Computed values

trigonal Mn₂RuC₆As₆ (space group No. 162); revTPSS (remark: doubtful: it includes the strain energy of another functional's geometry); formation enthalpy: 1.27 eV per atom